Computed values

- Cu (Fm-3m), cleavage through a sheet of Ta on Cu sites in the (100) plane, 3.92 Ta per nm² or 1 per 4 primitive cells of the plane, neutral cell, cut between atomic planes 1.79 Å apart: RPBE on rescaled r2SCAN geometries (remark: the same calculation in r2SCAN missed its lab check) change in the relaxed work of separation per Ta atom (its segregation energy from the crystal to the new surface, negative if it embrittles) 0.76 eV, relative change in the relaxed work of separation (from the pure crystal's) 18.1 %